Calculated properties

At the r²SCAN+rVV10 level, a 180° wall with an (100) wall plane in the polar o-phase (Pca2_1) of Zr0.75Hf0.25O2 (with the tetragonal pattern kept and the polar layers in register, cations ordered with one Hf in each 12-atom cell) shows a mean bond length of Hf (inside a domain) of 2.144 Å, a mean bond length of Zr (inside a domain) of 2.160 Å, a mean bond length of Hf (at the wall) of 2.139 Å, a mean bond length of Zr (at the wall) of 2.156 Å, a mean bond length of Zr (at the moving wall's transition state) of 2.155 Å and a mean bond length of Hf (at the moving wall's transition state) of 2.205 Å.

According to r²SCAN+rVV10, the 180° domain wall on (010) in polar orthorhombic (Pca21) Hf0.821Y0.089Nb0.089O2 (with the tetragonal pattern reversed and the polar layers in register, which is locally Pbca, one random arrangement of 168 sites) has a mean bond length of Hf (inside a domain) of 2.147 Å, a mean bond length of Y (inside a domain) of 2.274 Å, a mean bond length of Nb (inside a domain) of 2.071 Å and a mean bond length of Hf (at the wall) of 2.145 Å.

At the r²SCAN+rVV10 level, a 180° wall with an (110) wall plane in the polar o-phase (Pca2_1) of Hf0.75Zr0.25O2 (with the tetragonal pattern kept and the polar layers in register, cations ordered with one Zr in each 12-atom cell) shows a mean bond length of Hf (inside a domain) of 2.144 Å, a mean bond length of Zr (inside a domain) of 2.159 Å, a mean bond length of Hf (at the wall) of 2.162 Å, a mean bond length of Zr (at the wall) of 2.220 Å, a mean bond length of Zr (at the moving wall's transition state) of 2.208 Å and a mean bond length of Hf (at the moving wall's transition state) of 2.184 Å.

According to r²SCAN+rVV10, a 180° wall with an (010) wall plane in the polar o-phase (Pca2_1) of HfO2 (with the tetragonal pattern reversed and the polar layers shifted by half a cell, at +1% biaxial strain across the polar axis) has a mean bond length of Hf (inside a domain) of 2.153 Å, a mean bond length of Hf (at the wall) of 2.153 Å and a mean bond length of Hf (at the moving wall's transition state) of 2.157 Å.

According to r²SCAN+rVV10, a 180° wall with an (010) wall plane in the polar o-phase (Pca2_1) of Hf0.5Zr0.5O2 (with the tetragonal pattern reversed and the polar layers in register, which is locally Pbca, cations ordered in planes that alternate along a) has a mean bond length of Hf (inside a domain) of 2.144 Å, a mean bond length of Zr (inside a domain) of 2.159 Å, a mean bond length of Hf (at the wall) of 2.142 Å, a mean bond length of Zr (at the wall) of 2.157 Å, a mean bond length of Zr (at the moving wall's transition state) of 2.148 Å and a mean bond length of Hf (at the moving wall's transition state) of 2.132 Å.

At the r²SCAN+rVV10 level, a 180° wall with an (100) wall plane in the polar o-phase (Pca2_1) of Hf0.75Ce0.25O2 (with the tetragonal pattern kept and the polar layers shifted by half a cell, cations ordered with one Ce in each 12-atom cell) shows a mean bond length of Hf (inside a domain) of 2.151 Å, a mean bond length of Ce (inside a domain) of 2.299 Å, a mean bond length of Hf (at the wall) of 2.161 Å, a mean bond length of Ce (at the wall) of 2.353 Å, a mean bond length of Ce (at the moving wall's transition state) of 2.324 Å and a mean bond length of Hf (at the moving wall's transition state) of 2.198 Å.